Calculated properties

[r2SCAN] zinc-blende BP, point defect Coᵢ, +1 charge state with 2 unpaired e⁻: separation between the cobalt atom and each of its 4 nearest boron atoms = 2.05 angstrom, spring constant along the Co–B axis for each of the 4 nearest B atoms = 5.7 eV/Å², separation between the cobalt atom and each of its 6 nearest phosphorus atoms = 2.35 angstrom, spring constant along the Co–P axis for each of the 6 nearest P atoms = 4.6 eV/Å²
[r2SCAN+rVV10] otherwise Cl-covered Ge(001)-2×1, reaction Br* + H* → HBr(g) (recombinative desorption) at the two atoms of one dimer (Ge-Br and Ge-H), 2.56 nm² cell (remark: not checked against measurements): reaction energy including product desorption = 2.16 eV, pre-desorption reaction energy (to adsorbed products) = 1.54 eV, E_des of the gaseous product = 0.61 eV
[r2SCAN] a-Ga-Zn-O (cation ratio Ga:Zn = 5:1), O vacancy with one H 2.3 Å away (charge 0; as H on metal; the missing O was bonded to 3 Ga; the metals nearest to the vacant site are Ga at 1.6 Å, Ga at 1.7 Å, Ga at 1.9 Å, Zn at 3.2 Å and Ga at 3.3 Å) (remark: not checked against measurements; a learned potential made the glass; this form is never the stable one in HSE06): root-mean-square width of the entire electron spin resonance spectrum arising from indium, gallium and hydrogen hyperfine interactions = 71.5 mT, standard deviation of the full EPR spectrum due to In, Ga and H hyperfine splittings excluding the largest-contributing nucleus = 29.0 mT, normalized participation ratio of the spin density (~170-atom cell) = 0.045
[rev-vdW-DF2] the reaction Si3H8* → SiH3SiHSiH3* + H* on Ni-terminated δ-Ni2Si(100) (axes b < a < c) precovered with 5.7 Cl per nm², 1.05 nm² cell: length of the breaking Si-H bond in the transition state = 2.02 angstrom, transition-state imaginary-mode wavenumber with immobile slab atoms, sign dropped = 298 cm-1, net Bader charge of the adsorbate at the transition state = 0.22 e, ZPVE correction to the forward barrier height = -0.08 eV
[HSE06 ΔSCF on r2SCAN+rVV10 geometries] fluorine-terminated anatase TiO₂(101) (5.2 terminal F/nm², 5.2 bridging F/nm²), surface Ti atom (bonded to 2 F and 3 O, and to 2 O of the adsorbate; 1.0 Å below the adsorbate-free surface's top heavy atom) beside intact adsorbed acetylacetone (enol), adsorbed at a surface density of 0.86 × 10¹⁴ per cm² (remark: its lab check passed, but had no case like this; a bond of the surface opens; less sure, as electrons probably drifted into a level that the hole pulls down; less sure for a transition metal in a compound): ΔBE(Ti 2p3/2) vs. the substrate peak = 0.78 eV
[binary-encounter-Bethe (BEB) theory on G0W0 levels//ωB97X-D3(BJ)] gaseous WF6(NMe3), name: hexafluoro(trimethylamine)tungsten (remark: not checked against measurements): total ionization cross section at an incident electron energy of 100 eV = 21.7 Å², total ionization cross section at an incident electron energy of 200 eV = 19.0 Å², total ionization cross section at an incident electron energy of 500 eV = 12.1 Å², total ionization cross section at an incident electron energy of 1000 eV = 7.61 Å²
[RPBE//rev-vdW-DF2] Ir(CH₂CHCH₂)(CO)₃* → Ir(CH₂CHCH₂)(CO)₂* + CO* on CH₂CHCH₂/Ir(111) (CH₂CHCH₂ precoverage = 3.1 nm⁻²), A = 1.61 nm² (remark: the clean surface's value is doubtful; it binds differently on the clean surface): coverage-induced shift of the transition-state energy from its clean-surface value, both relative to the gas phase = 2.45 eV
[r2SCAN] amorphous In-Ga-Zn oxide (In:Ga:Zn = 4:1:1), O atom (bonded to 4 In; 2.67 Å from the defect) at an O vacancy holding one H (charge -1; as H on metal; the missing O was bonded to 4 In; nearest metals In at 1.8 Å, In at 2.1 Å, In at 2.5 Å, In at 2.5 Å and Ga at 3.4 Å) (remark: not checked against measurements; a learned potential made the glass; it may ionize in a larger cell; metals trap two of the electrons, and in HSE06 such forms are almost never as stable as charge +1; without the cell's charged background, about 0.2 eV higher per unit of positive charge; with the core hole its sign may differ): O 1s binding energy shift in the initial-state approximation, relative to the O mean in the pristine film = 0.09 eV, initial-state O 1s core-level binding energy shift relative to the same atom in the defect-free structure = 0.14 eV